When YCo<sub>4</sub>Sn<sub>6</sub>(001) [I-42m] (13.9 Å thick film) is calculated with DFT (LDA) (remark: doubtful: it includes the strain energy of another functional's geometry), the γ<sub>surf</sub> is 1.3 J/m^2. When A15 Nb3Pt [Pm-3n] is calculated with r²SCAN+SOC, the average DOS within approximately ±0.4 eV of the Fermi level is 1.049 states/eV per atom. When ZnCdSnGeAs<sub>4</sub> [P1] is calculated with CAM-B3LYP, the theoretical electronic band gap is 2.7 eV. When GeSi<sub>7</sub> [R-3m] (biaxial ε<sub>∥</sub> = +0.8% in (0001) ∥ {111}_cubic) is calculated with PBEsol+D3(BJ), the average DOS within approximately ±0.4 eV of the Fermi level is 0.462 states/eV per atom. When Pt<sub>4</sub>Se<sub>3</sub>SO<sub>16</sub> [Imm2] is calculated with r²SCAN+D3(BJ), the m<sub>h</sub>* (harmonic average over directions) is 2.550 m_e. When TaRuO4 [I41md] is calculated with DFT (LDA), the magnetic moment is 0.1 μ_B/atom. When Zn substituting for Na (site 1 of 2) in Na2NiGaF7 [Imma] (1 in 8) is calculated with DFT-PBEsol (remark: not the ground state), the substitution energy is 3.4 eV. We ran r²SCAN0 on MgBi<sub>4</sub>O<sub>8</sub> [P1] and found that its theoretical E<sub>gap</sub> (HOMO-LUMO) is 3.078 eV. We ran DFT-PBEsol on a platinum atom occupying a zirconium lattice site (PtZr) in K2NiF4-type Ba<sub>2</sub>ZrO<sub>4</sub> (1-in-5 replacement) and found that its substitution energy is 8.2 eV. When Ga<sub>6</sub>Al<sub>2</sub>N<sub>7</sub>P [P3m1] is calculated with DFT (LDA) (remark: doubtful: it includes the strain energy of another functional's geometry), the formation enthalpy is -0.8 eV/atom. When Nb<sub>5</sub>Mo<sub>4</sub>Al(101) [P4/mmm] (9.5 Å thick film) is calculated with r²SCAN+SOC (remark: doubtful: it includes the strain energy of another functional's geometry), the γ<sub>surf</sub> is 3.0 J/m^2. We ran r²SCAN+D3(BJ) on HfZrTaSe<sub>6</sub> [R3] and found that its cell parameter a is 6.341 Å, its lattice parameter c is 18.61 Å, its D<sub>calc</sub> is 7.106 g/cm^3, its nearest-neighbor distance averaged over all atoms is 2.619 Å and its average interlayer spacing is 6.205 Å. When the neutral sulfur vacancy (VS) (site 2 of 3) in HfZrS<sub>3</sub>Te [P-3m1] (supercell size: 36 atoms) is calculated with r²SCAN+D3(BJ), the average DOS within approximately ±0.4 eV of the Fermi level is 0.360 states/eV per atom. When a neutral palladium-on-platinum antisite defect (PdPt) in Sc<sub>5</sub>PtPd<sub>2</sub> [Fmmm] (supercell size: 32 atoms) is calculated with DFT (r2SCAN), the average DOS within approximately ±0.4 eV of the Fermi level is 1.036 states/eV per atom. When BiSb6As [R3m] is calculated with MACE-MPA-0 (machine-learned potential), the volume per atom is 32 Å^3/atom. When the neutral zirconium vacancy (VZr) in Ra<sub>2</sub>ZrSnO<sub>6</sub> [Fm-3m] (supercell size: 40 atoms) is calculated with DFT (r2SCAN), the total magnetization of the cell is 4 Bohr magnetons and the max. atomic spin moment m<sub>s</sub> is 0.350 Bohr magnetons.